[ωB97M-V//ωB97X-D3(BJ)] gaseous MoCp2, name: bis(cyclopentadienyl)molybdenum: ΔE_relax (cation, neutral geometry → cation geometry) = -0.14 eV, ΔE_relax (anion, neutral geometry → anion geometry) = -0.07 eV
[PBEsol on HSE06 geometries] alpha-quartz SiO2 [P3221], C on Si's site next to Sn on Si's site, charge +1, spin 1/2, about C1 symmetry, nucleus: Si with 4 O at 1.61 to 1.62 Å, 4.16 Å from the atom with the most spin (remark: the isotropic part lacks core polarization): isotropic hyperfine interaction with the ²⁹Si nucleus = -0.53 MHz, anisotropic part b of the silicon-29 hyperfine interaction (where A∥ = a + 2b) = -0.39 MHz
[RPBE//rev-vdW-DF2] CH adsorbed on Mo(111) (remark: the same calculation in rev-vdW-DF2 missed its lab check): formation energy w.r.t. CH4(g) + H2(g) = 1.02 eV
[GGA-PBEsol] the (1 1 -2 12)[1-100] symmetric tilt grain boundary in hcp Ru (remark: the same calculation in r2SCAN missed its lab check): specific grain boundary energy = 2.226 J/m²